DFT results

Within r²SCAN+rVV10, bis(cyclopentadienyl)ruthenium adsorbed on native oxide of Co metal (wurtzite CoO(0001) model, 5.7 bridging OH groups per nm²) (1.40 nm² cell) is found to have a nearest-neighbor distance from the molecule's H to surface Co of 2.62 Å and a total Bader charge of the adsorbed molecule of -0.02 e.